DFT results

PBEsol predicts that the (010) facet of GaAl2N3 (gallium aluminum nitride) [Imm2] (4.7 Å thick layer) has an EA of 3.86 eV.
Experiment gives AgCl (Fm-3m) an electron affinity of 3 eV. PBE predicts that the (001) rock-salt AgCl surface (11.2 Å thick layer) has an EA of 4.50 eV.
As measured, SnO (P4/nmm) has a band gap of 0.7 eV (indirect, optical absorption). HSE06@PBE predicts that SnO (tin oxide) [Pmn21] has a calculated energy band gap of 2.16 eV.
PBEsol gives a neutral hydrogen self-interstitial in Li2PdH4 (lithium palladium hydride) [I4/mmm] (supercell of 28 atoms) a calculated largest E_g near the Fermi energy of 0.925 eV and a calculated E_gap (HOMO-LUMO) of 0.000 eV.